DFT results

| compound | symmetry | functional | remark | E_form [eV per atom] |
|---|---|---|---|---|
| Cd3HgS3Se | P4/mmm | PBEsol | - | -0.39 |
| Cu3SbTe4 | #121 | SOGGA | - | 0.02 |
| YC (yttrium monocarbide) | #187 | r2SCAN+SOC | - | 0.24 |
| Ti-Ta-Al compound Ti2TaAl3 | #65 | r2SCAN | - | -0.41 |
| CaFeRhP2 (calcium iron rhodium phosphide) | #5 | r2SCAN | - | -0.90 |
| BaScAl2O6 (barium scandium aluminum oxide) | #148 | MACE-MPA-0 (machine-learned potential) | - | -3.00 |
| Pd-Cu-In compound Pd2CuIn | #123 | PBEsol | - | -0.41 |
| HfWSeTe3 | #6 | r2SCAN | doubtful: it includes the strain energy of another functional's geometry | -0.49 |
| Al4Nb3C6 (aluminum niobium carbide) | #166 | SevenNet-l3i5 (machine-learned potential) | - | -0.32 |
| Pd-Ag-Al-Zn compound Pd4Ag2AlZn | #123 | PBEsol | - | -0.49 |
| Pb7Si4C3 | R3m | r2SCAN | - | 0.70 |
| Nb2SnMoSe8 (niobium tin molybdenum selenide) | #25 | rev-vdW-DF2 | - | -0.54 |